First-principles data

We ran PBEsol+U on dicalcium cuprate (Ca2CuO3) in #71 and found that its frequency of the highest polar LO mode is 706 cm^-1. We ran r2SCAN on α-BaO8P2Zr in #12 and found that its frequency of the highest polar LO mode is 1191 cm^-1.